Simulation summary

Task: estimate the r2SCAN result for In2C3N6 (space group C2/m) (remark: without LO-TO splitting).
Answer: top zone-centre optical mode 2124 cm^-1

Task: estimate the r2SCAN result for Ga2AlN2P (space group Imm2) (+1.5% biaxial strain in the (100) plane) (remark: without LO-TO splitting).
Answer: top zone-centre optical mode 630 cm^-1

Task: estimate the PET-OMat-S (machine-learned potential) result for In5N4P (space group R3m) (-2.25% uniaxial strain along [0001], other dimensions held) (remark: without LO-TO splitting).
Answer: top zone-centre optical mode 551 cm^-1

Task: estimate the SevenNet-l3i5 (machine-learned potential) result for Re3SnGe2 (space group P6/mmm) (remark: without LO-TO splitting).
Answer: top zone-centre optical mode 247 cm^-1